formula, symmetry, case, theory, remark, result
"SiF on MnP-type RhSi(011), Si-terminated, in the b < a < c axis setting", -, -, RPBE//rev-vdW-DF2, the same calculation in rev-vdW-DF2 missed its lab check, "formation energy (against HF(g), SiH4(g) and H2(g)) -1.48 eV"
gaseous MnMe(CO)3, -, name: tricarbonyl(methyl)manganese, binary-encounter-Bethe (BEB) theory on Hartree-Fock orbitals with an ωB97M-V threshold, not checked against measurements; Hartree-Fock's electronic state may differ from DFT's; a ground state's spin is unsure, total electron-impact ionization cross section at 70 eV 13.4 Å²; total electron-impact ionization cross section at 100 eV 13.8 Å²; total electron-impact ionization cross section at 200 eV 12.0 Å²; total electron-impact ionization cross section at 500 eV 7.58 Å²; total electron-impact ionization cross section at 1000 eV 4.75 Å²
amorphous InGaZnO_x (In/Ga/Zn molar ratio 3/1/2), -, "O atom (bonded to 3 In and 1 Zn; 2.99 Å from the defect) at interstitial H (charge -1; as H on metal; nearest metals Zn at 1.7 Å, In at 1.9 Å, Ga at 2.4 Å, Zn at 3.2 Å and In at 3.3 Å)", HSE06 on r²SCAN geometries, such values missed their lab check; a learned potential made the glass; usually not the lowest form at this charge, quadrupole coupling C_Q of ¹⁷O -1.41 MHz
free pair of neutral carbon and lanthanum atoms, -, "lowest-lying state found, rV(r)/(Z_1Z_2) in atomic units", scalar-relativistic r²SCAN, not checked against measurements, screening function (0.15 Å apart) 0.335; screening function (0.2 Å apart) 0.256; screening function (0.25 Å apart) 0.197; screening function (0.3 Å apart) 0.156; screening function (0.35 Å apart) 0.126; screening function (0.4 Å apart) 0.104
Mo_4 cluster on a 1T-HfS2 monolayer, -, adsorbed without reacting with the surface, HSE06+D3(BJ)//r²SCAN+rVV10, the same calculation in r2SCAN+rVV10 missed its lab check; rests on an intact structure that is metastable against reacting with the surface; the program warned about an electronic state; the flat form isn't level, energy of the heaped or upright form less the flat-lying form -0.43 eV
cleavage of the GeCl3–I bond in gas-phase GeCl3I, -, -, CCSD(T)//ωB97X-D3(BJ), not checked against measurements, bond dissociation energy at 0 K 2.54 eV
monoclinic HfO2, P21/c, "Rh on Hf's site, net spin 1 μB at charge -2 and 0 μB at charge -3, in a metastable form at charge -3", DD-r²SCAN, a lower electronic state was found; one vibration describes it poorly; such values missed their lab check, "Huang Rhys factor (charge -2, from the geometry of charge -3) 97; effective phonon energy (charge -2, along the -2/-3 configuration coordinate) 20 meV; Huang Rhys factor (charge -3, from the geometry of charge -2) 61; effective phonon energy (charge -3, along the -2/-3 configuration coordinate) 27 meV"
Si2N2O, Cmc21, "Cu on Si's site, charge -1, spin 1, about C1 symmetry, nucleus: Cu with 1 O at 1.82 Å and 3 N at 1.87 to 1.91 Å, part of the defect and with the most spin", DD-PBE0 on HSE06 geometries, not checked against measurements, quadrupole coupling eQVzz/h of ⁶³Cu -50.2 MHz
gas-phase oxidative addition Mo(CH2CHCH2)Cp(CO) + SiH2Cl2 → MoH(CH2CHCH2)(SiHCl2)Cp(CO), -, -, transition-state theory with Eckart tunneling on ωB97M-V//ωB97X-D3(BJ), this method missed its lab check on rates; may be far slower at low pressure, "log10 of the rate constant in cm³ molecule⁻¹ s⁻¹ (100 °C, high-pressure limit) -17.0; log10 of the rate constant in cm³ molecule⁻¹ s⁻¹ (200 °C, high-pressure limit) -16.7; log10 of the rate constant in cm³ molecule⁻¹ s⁻¹ (300 °C, high-pressure limit) -16.5; log10 of the rate constant in cm³ molecule⁻¹ s⁻¹ (400 °C, high-pressure limit) -16.3"
interstitial O in a stack of monoclinic HfO2(010) between W(110) electrodes with 5.6 more O per nm², -, "electrode side of interface 1, 3.5 Å from the interface, 9.4×10¹³ /cm²", hybrid DFT (HSE06), one site in one model, Bader charge of the O atom -1.36 e
inverse spinel Zn2SnO4, P4122, silver-on-tin substitution (AgSn), DD-RSH-CAM, less sure for a partly filled d or f shell; a charge may not be stable; the host's gap may be too wide, transition level above valence band (-2/-3) 4.71 eV; transition level below conduction band (-2/-3) 0.07 eV
diamond (C), -, "substitutional chlorine atom (ClC), spin-3/2 center with charge 0 and roughly C_2v symmetry", PBEsol on HSE06 geometries, such values missed their lab check; the ground state is unsure; not corrected for spin contamination, zero-field splitting D (spin-spin part only) 1116 MHz; size of the zero-field splitting E (spin-spin part only) 211 MHz